Computed values

1. 3C-SiC [F-43m], +4.5% biaxial strain in the (111) plane: DFT (PBEsol) strain energy per atom 69.72 meV atom⁻¹, ⟨σ$_∥$⟩ (tension positive) 21.95 GPa
2. AlAuLaSi2 [#107]: rVV10 formation energy from the elements -0.5 eV atom⁻¹
3. Lu$_2$Nb$_2$S$_3$O$_5$ [P1]: DFT (PBEsol) static dielectric constant 31
4. Ti$_3$HfC$_3$N [Amm2], on the lattice of Ti3NbC3N: DFT (PBEsol) bulk resistivity at room temperature 13 μΩ-cm